With ωB97M-V/SMD//B3LYP-D4, we obtain for the aqueous cleavage of the B-O bond of B(OH)2-OPO(OH)2 (a cluster model of borophosphosilicate glass) by water (helped by H3PO4) (3 further explicit waters, etchant at 1 mol/L, associative path) (remark: this method missed its lab check; the change with temperature is unreliable) an overall free-energy barrier ΔG‡ (80 °C, largest climb from the reactants or any earlier minimum) of 34.9 kJ/mol, a decadic logarithm of the Eyring–Polanyi rate per bond in s⁻¹ at 80 °C with etchant at 1 mol dm⁻³ of 7.7, an overall free-energy barrier ΔG‡ (160 °C, largest climb from the reactants or any earlier minimum) of 54.0 kJ/mol and a decadic logarithm of the Eyring–Polanyi rate per bond in s⁻¹ at 160 °C with etchant at 1 mol dm⁻³ of 6.4.
With ωB97M-V/SMD//B3LYP-D4, we obtain for the aqueous cleavage of the Si-O bond of SiF2-O in the ring SiF2O(SiH2O)3 (a cluster model of SiO2) by water (3 further explicit waters, in pure water, associative path) (remark: this method missed its lab check; the change with temperature is unreliable) an overall free-energy barrier ΔG‡ (80 °C, largest climb from the reactants or any earlier minimum) of 55.3 kJ/mol, a log10 of the reaction rate per bond in 1/s from the Eyring equation for pure water at 80 °C of 4.7, an overall free-energy barrier ΔG‡ (160 °C, largest climb from the reactants or any earlier minimum) of 69.7 kJ/mol and a log10 of the reaction rate per bond in 1/s from the Eyring equation for pure water at 160 °C of 4.5.
Calculations on the aqueous cleavage of the Hf-O bond of Hf(OH)3-OAl(OH)2(H2O) (a cluster model of doped or mixed HfO2) by H3PO4 (microsolvated by 3 extra waters, 1 mol/L etchant, metal binds the entering ligand first) with ωB97M-V/SMD//B3LYP-D4 (remark: this method missed its lab check; the change with temperature is unreliable; the metal has fewer neighbors than in many solids, so may react far more easily than its film; the metal may hold too few waters; ωB97M-V's barriers on metals are below measured ones; forms with a further bridge, which can be much lower, were left out) yield an overall free-energy barrier ΔG‡ (80 °C, largest climb from the reactants or any earlier minimum) of 67.1 kJ/mol, a decadic logarithm of the Eyring–Polanyi rate per bond in s⁻¹ at 80 °C with etchant at 1 mol dm⁻³ of 2.9, an overall free-energy barrier ΔG‡ (160 °C, largest climb from the reactants or any earlier minimum) of 68.7 kJ/mol and a decadic logarithm of the Eyring–Polanyi rate per bond in s⁻¹ at 160 °C with etchant at 1 mol dm⁻³ of 4.7.
With ωB97M-V/SMD//B3LYP-D4, we obtain for the aqueous cleavage of the Ga-O bond of Ga(OH)2(H2O)-OGa(OH)2(H2O) (a cluster model of Ga2O3) by OH⁻ (3 further explicit waters, etchant at 1 mol/L, hydrolysis) (remark: this method missed its lab check; the change with temperature is unreliable; the metal has fewer neighbors than in many solids, so may react far more easily than its film; the metal may hold too few waters; ωB97M-V's barriers on metals are below measured ones; forms with a further bridge, which can be much lower, were left out) an overall free-energy barrier ΔG‡ (80 °C, largest climb from the reactants or any earlier minimum) of 29.0 kJ/mol and a decadic logarithm of the Eyring–Polanyi rate per bond in s⁻¹ at 80 °C with etchant at 1 mol dm⁻³ of 8.6.
With ωB97M-V/SMD//B3LYP-D4, we obtain for the aqueous oxidation of the Ge-Si bond of Ge(SiH3)2F-SiH3 (a cluster model of SiGe) by H2O2 (3 further explicit waters, etchant at 1 mol/L, multistep oxidation) (remark: this method missed its lab check; the change with temperature is unreliable; ωB97M-V's barriers for Ge and SiGe are far above those from measured etch rates) an overall free-energy barrier ΔG‡ (80 °C, largest climb from the reactants or any earlier minimum) of 114.6 kJ/mol and a decadic logarithm of the Eyring–Polanyi rate per bond in s⁻¹ at 80 °C with etchant at 1 mol dm⁻³ of -4.1.
With ωB97M-V/SMD//B3LYP-D4, we obtain for Si-N bond breaking by HF2⁻ (aqueous, SiO_xN_y cluster model Si(OSiH3)(NH2)2-NHSiH3) (3 extra explicit H2O, [etchant] = 1 M, associative pathway) (remark: this method missed its lab check; the change with temperature is unreliable; probably overstates the barrier, as another protonated group would leave first; ωB97M-V's Si-N barriers are far below those from measured etch rates) an overall free-energy barrier ΔG‡ (80 °C, largest climb from the reactants or any earlier minimum) of 88.1 kJ/mol and a decadic logarithm of the Eyring–Polanyi rate per bond in s⁻¹ at 80 °C with etchant at 1 mol dm⁻³ of -0.2.
With ωB97M-V/SMD//B3LYP-D4, we obtain for the aqueous cleavage of the Si-H bond of Si(OSiH3)3-H (a cluster model of silicon's native oxide) by water (in neat water with 3 additional explicit waters, associative route) (remark: this method missed its lab check; the change with temperature is unreliable) an overall free-energy barrier ΔG‡ (80 °C, largest climb from the reactants or any earlier minimum) of 122.8 kJ/mol, a log10 of the reaction rate per bond in 1/s from the Eyring equation for pure water at 80 °C of -5.3, an overall free-energy barrier ΔG‡ (160 °C, largest climb from the reactants or any earlier minimum) of 137.9 kJ/mol and a log10 of the reaction rate per bond in 1/s from the Eyring equation for pure water at 160 °C of -3.7.
Calculations on Si-Si bond cleavage in Si(OH)3-SiH3 (a cluster model of silicon) by F⁻ in aqueous solution (3 extra explicit H2O, [etchant] = 1 M, associative pathway) with ωB97M-V/SMD//B3LYP-D4 (remark: this method missed its lab check; the change with temperature is unreliable) yield an overall free-energy barrier ΔG‡ (80 °C, largest climb from the reactants or any earlier minimum) of 58.2 kJ/mol and a decadic logarithm of the Eyring–Polanyi rate per bond in s⁻¹ at 80 °C with etchant at 1 mol dm⁻³ of 4.3.
With ωB97M-V/SMD//B3LYP-D4, we obtain for the aqueous cleavage of the Zr-O bond of Zr(OH)2F-OZr(OH)3 (a cluster model of ZrO2) by acid hydrolysis with H3O⁺ (3 further explicit waters, etchant at 1 mol/L, hydrolysis) (remark: this method missed its lab check; the change with temperature is unreliable; the metal has fewer neighbors than in many solids, so may react far more easily than its film; the metal may hold too few waters; ωB97M-V's barriers on metals are below measured ones; forms with a further bridge, which can be much lower, were left out) an overall free-energy barrier ΔG‡ (80 °C, largest climb from the reactants or any earlier minimum) of 62.6 kJ/mol, a decadic logarithm of the Eyring–Polanyi rate per bond in s⁻¹ at 80 °C with etchant at 1 mol dm⁻³ of 3.6, an overall free-energy barrier ΔG‡ (160 °C, largest climb from the reactants or any earlier minimum) of 65.2 kJ/mol and a decadic logarithm of the Eyring–Polanyi rate per bond in s⁻¹ at 160 °C with etchant at 1 mol dm⁻³ of 5.1.
With ωB97M-V/SMD//B3LYP-D4, we obtain for the H3PO4-assisted Si(OH)3-NHSi(OH)3 + H2O reaction (aqueous Si–N cleavage, silicon nitride cluster model) (3 extra explicit H2O, [etchant] = 1 M, associative pathway) (remark: this method missed its lab check; the change with temperature is unreliable; ωB97M-V's Si-N barriers are far below those from measured etch rates) an overall free-energy barrier ΔG‡ (80 °C, largest climb from the reactants or any earlier minimum) of 58.3 kJ/mol, a decadic logarithm of the Eyring–Polanyi rate per bond in s⁻¹ at 80 °C with etchant at 1 mol dm⁻³ of 4.2, an overall free-energy barrier ΔG‡ (160 °C, largest climb from the reactants or any earlier minimum) of 77.7 kJ/mol and a decadic logarithm of the Eyring–Polanyi rate per bond in s⁻¹ at 160 °C with etchant at 1 mol dm⁻³ of 3.6.
Calculations on the oxidation of SiH(GeH3)(SiH3)–GeH3 (SiGe model cluster) at the Si–Ge bond by CH3COOOH(aq) (single-step oxidation in 1 M etchant, 3 extra water molecules treated explicitly) with ωB97M-V/SMD//B3LYP-D4 (remark: this method missed its lab check; the change with temperature is unreliable; ωB97M-V's barriers for Ge and SiGe are far above those from measured etch rates) yield an overall free-energy barrier ΔG‡ (80 °C, largest climb from the reactants or any earlier minimum) of 131.8 kJ/mol and a decadic logarithm of the Eyring–Polanyi rate per bond in s⁻¹ at 80 °C with etchant at 1 mol dm⁻³ of -6.6.
Calculations on the cleavage of the Si–N bond in the silicon nitride model cluster SiF3-N(SiH3)2 by aqueous OH⁻ in the presence of N(CH3)4⁺ (3 extra explicit H2O, [preassociated etchant] = 1 M, associative mechanism) with ωB97M-V/SMD//B3LYP-D4 (remark: this method missed its lab check; the change with temperature is unreliable; ωB97M-V's Si-N barriers are far below those from measured etch rates) yield an overall free-energy barrier ΔG‡ (80 °C, largest climb from the reactants or any earlier minimum) of 87.0 kJ/mol and a log10 k (Eyring, per bond, k in s⁻¹, 80 °C, 1 M preassociated etchant) of 0.0.